DFT results

Task: estimate the r2SCAN result for Pd4CuZn5 [P4/mmm].
Answer: absorption cross section per particle volume (C<sub>abs</sub>/V) for a small sphere immersed in water, 400 to 700 nm 28 μm²/μm³ and absorption cross section per particle volume (C<sub>abs</sub>/V) for a small sphere immersed in water, 700 to 1350 nm 3.5 μm²/μm³

Task: estimate the r²SCAN+rVV10 result for K<sub>2</sub>UZr<sub>2</sub>Se<sub>6</sub> [C2/m].
Answer: DOS(E<sub>F</sub>) (with SOC) 0.36 per eV per atom